Computed values

In₂GaF₅ (I4mm), -1% axial strain in the [110] direction by TASK → calculated minimum direct band gap 4.461 eV
ordered Sc₀.₅In₀.₅N (Pmmn) by r2SCAN → calculated minimum direct band gap 2.390 eV
In₃P₂As (C2/m) by HSE12 → calculated minimum direct band gap 1.456 eV
cobalt triantimonide skutterudite, 1 GPa by HSE06 → calculated minimum direct band gap 0.826 eV [measured: CoSb3 (Im-3): band gap = 0.04 eV (from Shubnikov-de Haas data, p-type)]
Ta₂Nb₂AsN₃ (Pmm2) by HSE06 → calculated minimum direct band gap 0.784 eV
AlBNAs (R3m), -3% biaxial strain in the (11-20) plane, other dimensions held by revM11 → calculated minimum direct band gap 6.601 eV
RbMgCsF₄ (I4mm) by r²SCAN+D3(BJ) → calculated minimum direct band gap 7.394 eV
ordered SrS₀.₇₅Se₀.₂₅ (Pm3̄m) by HSE06 → calculated minimum direct band gap 3.362 eV
ordered Cs₀.₅K₀.₅Br₀.₅I₀.₅ (R3m), +2% strain along [0001], no Poisson relaxation by HSE06 → calculated minimum direct band gap 4.699 eV
ordered Cd₀.₅Zn₀.₅S (Pmc2₁) by HSE06 → calculated minimum direct band gap 2.643 eV
ordered BeHg₀.₅Zn₁.₅Te₃ (P3m1) by HSE06 → calculated minimum direct band gap 1.529 eV, directionally averaged hole effective mass (harmonic mean) 0.322 m₀
SnPtS2TeSe (C2/m), -1.2% uniaxial strain along [010] by HSE06+D3(BJ) → calculated minimum direct band gap 1.412 eV
ordered PtS₀.₇₅Se₁.₂₅ (P3m1) by HSE12s → calculated minimum direct band gap 1.063 eV
GaAl₂BP₄ (Pmm2), 3 GPa by RS-DDH → calculated minimum direct band gap 1.522 eV
Cs3VO2S2 (Imm2) by HSE06 → calculated minimum direct band gap 3.443 eV
K₂HgSnTe₄ (I4̄2m), same cell size and shape as Rb₂HgSnTe₄ by HSE06@PBE → calculated minimum direct band gap 1.440 eV
ScPO4 (P21/c) by HSE06 → calculated minimum direct band gap 5.105 eV, directionally averaged hole effective mass (harmonic mean) 1.161 m₀
Sr2OS (R-3m), on the lattice of Ba2OS by HSEsol → calculated minimum direct band gap 3.323 eV
AgTaO3 (C2/m), -1.6% biaxial strain in the (010) plane by HSE06 → calculated minimum direct band gap 3.360 eV
CuInC4N4 (P-43m) by vdW-DF-cx → calculated minimum direct band gap 3.431 eV
ordered Mg₀.₆Zn₀.₄O (R3̄m), 4 GPa by HSE06 → calculated minimum direct band gap 4.887 eV
GaBNP (Pmc2₁) by HSE06 → calculated minimum direct band gap 1.514 eV
LiKSO₄ (I4̄) by r²SCAN+D3(BJ) → calculated minimum direct band gap 6.164 eV
BeSiP2 (I-42d) by r2SCAN → calculated minimum direct band gap 1.474 eV